Simulation summary

Mn2Ni6H (Fm-3m, No. 225), transition: Curie
functional: PBE linear response
θCW (linear response): 982 K